Computed values

With r2SCAN+rVV10//rev-vdW-DF2, we obtain for CH₃CH(CH₃)OH* → CH₃C(CH₃)OH* + H* on Ru(0001) (remark: the same calculation in rev-vdW-DF2 missed its lab check) an activation barrier from the adsorbed reactant of 0.78 eV and an energy of the transition state relative to the gas-phase reactant of -0.32 eV.